## hexagonal Zr2S (P63/mmc, No. 194), uniaxially strained by +0.75% along [0001]
HSE06 results
remark: without LO-TO splitting
ω_max(Γ): 325 cm^-1

## cubic BeNaRb2F6 (Fm-3m, No. 225)
PET-MAD-S 1.6 (machine-learned potential) results
remark: without LO-TO splitting
ω_max(Γ): 426 cm^-1

## orthorhombic GaCuSeTe (I212121, No. 24), under biaxial strain of +2.4% in the (100) plane
r2SCAN results
remark: without LO-TO splitting
ω_max(Γ): 216 cm^-1

## monoclinic InRhBr6 (C2, No. 5)
HSE06+D3 results
remark: without LO-TO splitting
ω_max(Γ): 265 cm^-1

## Ni3Sn2Pb (R32)
PET-OMat-S (machine-learned potential) results
remark: without LO-TO splitting
ω_max(Γ): 237 cm^-1

## tetragonal Al5PAs4 (I-4m2, No. 119)
GFN1-xTB (tight binding) results
remark: without LO-TO splitting
ω_max(Γ): 411 cm^-1

## cotunnite HfO2 (Pnma), -2% uniaxial strain along [010]
PBEsol results
remark: without LO-TO splitting
ω_max(Γ): 696 cm^-1
experiment: unstrained HfO2 (monoclinic, P21/c): highest zone-centre phonon 774 cm⁻¹ (highest Raman-active mode, Raman spectroscopy)

## trigonal PtZrHfSe6 (P3m1, No. 156)
r²SCAN+rVV10 results
remark: without LO-TO splitting
ω_max(Γ): 267 cm^-1

## tetragonal MoNaLiO4 (I-4, No. 82)
r2SCAN results
remark: without LO-TO splitting
ω_max(Γ): 912 cm^-1

## Mg3S2Se (Immm)
r2SCAN results
remark: without LO-TO splitting
ω_max(Γ): 283 cm^-1

## monoclinic Al6AgCuNi4 (C2/m, No. 12), lattice parameters set to Ti4CuAgAl6 values
r2SCAN results
remark: without LO-TO splitting
ω_max(Γ): 300 cm^-1

## GaAlP2 (Cm), on the lattice of GaAlAs2
PBEsol results
remark: without LO-TO splitting
ω_max(Γ): 376 cm^-1

## tetragonal Al2Cr3Ti (P4/mmm, No. 123)
PET-OMat-S (machine-learned potential) results
remark: without LO-TO splitting
ω_max(Γ): 307 cm^-1

## tetragonal AgPdLu2 (P4/mmm, No. 123), uniaxially strained by +1% along [110]
PBEsol results
remark: without LO-TO splitting
ω_max(Γ): 128 cm^-1

## Ga2GeTe (I-42d), +3% biaxial strain in the (001) plane, other dimensions held
PET-OMat-S (machine-learned potential) results
remark: without LO-TO splitting
ω_max(Γ): 251 cm^-1

## CsInTe2 (I-4m2)
PET-OMat-S (machine-learned potential) results
remark: without LO-TO splitting
ω_max(Γ): 171 cm^-1

## K4PtP2S8 (P-1)
MACE-MPA-0+D3(BJ) (machine-learned potential) results
remark: without LO-TO splitting
ω_max(Γ): 572 cm^-1

## rhombohedral RuNa2Br6 (R-3, No. 148)
r²SCAN+rVV10 results
remark: without LO-TO splitting
ω_max(Γ): 227 cm^-1

## rhombohedral Hg2CdS2Se (R3m, No. 160)
PBEsol results
remark: without LO-TO splitting
ω_max(Γ): 280 cm^-1

## tetragonal Pt4Ti3 (I4/mmm, No. 139)
MACE-MPA-0 (machine-learned potential) results
remark: without LO-TO splitting
ω_max(Γ): 256 cm^-1

## LiNbS3 (Amm2)
PET-OMAD-S (machine-learned potential) results
remark: without LO-TO splitting
ω_max(Γ): 444 cm^-1

## triclinic W2CuYO8 (P-1, No. 2)
MACE-MPA-0 (machine-learned potential) results
remark: without LO-TO splitting
ω_max(Γ): 849 cm^-1

## tetragonal Mg4RbSb3 (P4/mmm, No. 123), pressurized to 4 GPa
PBEsol results
remark: without LO-TO splitting
ω_max(Γ): 294 cm^-1

## HfRuNiSi2 (I-4m2)
r2SCAN results
remark: without LO-TO splitting
ω_max(Γ): 540 cm^-1